| Formula | Symmetry | Functional | Theoretical Eg^dir [eV] |
|---|---|---|---|
| PbBi2Nb2O9 | I4/mmm | HSE06 hybrid DFT | 3.42 |
| Rb4In2O3 | C2/m | HSE06 hybrid DFT | 1.40 |